With LDA, we obtain for neutral interstitial Hg in Mg2HgZn2Te5 [Imm2] (pure-element reservoirs, 30-atom supercell) (remark: doubtful: it includes the strain energy of another functional's geometry) a defect formation enthalpy ΔHf of 0.83 eV.